DFT results

r2SCAN shifted to the HSE06 gap gives Gd2Ti4O11 in C2/c a direct-transition absorption onset at α = 1 × 10⁴ cm⁻¹ of 4.89 eV, a calculated E_onset − Eg of 0.01 eV, a direct-transition absorption onset at α = 10 × 10⁴ cm⁻¹ of 5.00 eV, a direct optical absorption coefficient α at λ = 589 nm of 0.00 per μm and a theoretical maximum power conversion efficiency of a 0.5 μm thick solar cell from direct absorption of 0.0 %.
r2SCAN shifted to the HSE06 gap predicts that Cs₂RaNb₂O₇ in C2/m, No. 12 has a direct-transition absorption onset at α = 1 × 10⁴ cm⁻¹ of 4.76 eV, a calculated E_onset − Eg of 1.10 eV, a direct-transition absorption onset at α = 10 × 10⁴ cm⁻¹ of 4.98 eV, a direct optical absorption coefficient α at λ = 589 nm of 0.00 per μm and a theoretical maximum power conversion efficiency of a 0.5 μm thick solar cell from direct absorption of 0.0 %.
r2SCAN+U shifted to the HSE06 gap gives BaMnAlF₇ in C2/c, No. 15 a direct-transition absorption onset at α = 1 × 10⁴ cm⁻¹ of 6.40 eV, a calculated E_onset − Eg of 0.31 eV, a direct-transition absorption onset at α = 10 × 10⁴ cm⁻¹ of 9.48 eV, a direct optical absorption coefficient α at λ = 589 nm of 0.00 per μm and a theoretical maximum power conversion efficiency of a 0.5 μm thick solar cell from direct absorption of 0.0 %.
r2SCAN shifted to the HSE06 gap with spin–orbit coupling predicts that TlBi(SO4)2 in R-3 has a direct-transition absorption onset at α = 1 × 10⁴ cm⁻¹ of 4.39 eV, a calculated E_onset − Eg of 0.00 eV, a direct-transition absorption onset at α = 10 × 10⁴ cm⁻¹ of 4.52 eV, a direct optical absorption coefficient α at λ = 589 nm of 0.00 per μm and a theoretical maximum power conversion efficiency of a 0.5 μm thick solar cell from direct absorption of 0.0 %.
r2SCAN shifted to the HSE06 gap gives BaGePoO₆ in P6̄c2, No. 188 a direct-transition absorption onset at α = 1 × 10⁴ cm⁻¹ of 3.47 eV, a calculated E_onset − Eg of 0.47 eV, a direct-transition absorption onset at α = 10 × 10⁴ cm⁻¹ of 3.75 eV, a direct optical absorption coefficient α at λ = 589 nm of 0.00 per μm and a theoretical maximum power conversion efficiency of a 0.5 μm thick solar cell from direct absorption of 1.5 %.
r2SCAN shifted to the HSE06 gap predicts that Li4GaTaO6 in C2 has a direct-transition absorption onset at α = 1 × 10⁴ cm⁻¹ of 5.93 eV, a calculated E_onset − Eg of 0.12 eV, a direct-transition absorption onset at α = 10 × 10⁴ cm⁻¹ of 6.08 eV, a direct optical absorption coefficient α at λ = 589 nm of 0.00 per μm and a theoretical maximum power conversion efficiency of a 0.5 μm thick solar cell from direct absorption of 0.0 %.
r2SCAN shifted to the HSE06 gap with spin–orbit coupling gives AcPaSi2O8 in I-4m2 a direct-transition absorption onset at α = 1 × 10⁴ cm⁻¹ of 3.98 eV, a calculated E_onset − Eg of 0.04 eV, a direct-transition absorption onset at α = 10 × 10⁴ cm⁻¹ of 4.16 eV, a direct optical absorption coefficient α at λ = 589 nm of 0.00 per μm and a theoretical maximum power conversion efficiency of a 0.5 μm thick solar cell from direct absorption of 0.0 %.
r2SCAN+rVV10 shifted to the HSE06 gap predicts that C₆Br₂F₄ in P2₁/c, No. 14 has a direct-transition absorption onset at α = 1 × 10⁴ cm⁻¹ of 4.90 eV, a calculated E_onset − Eg of 0.58 eV, a direct-transition absorption onset at α = 10 × 10⁴ cm⁻¹ of 5.32 eV, a direct optical absorption coefficient α at λ = 589 nm of 0.00 per μm and a theoretical maximum power conversion efficiency of a 0.5 μm thick solar cell from direct absorption of 0.0 %.